When the (110) surface of NbNi2Ir (Cmcm) (no spin) is calculated with r²SCAN, the work function φ is 5.00 eV. We ran r²SCAN+rVV10 on hexagonal Hf₃GaN₂(10-12) (P6₃/mmc, No. 194) and found that its work function φ is 3.57 eV.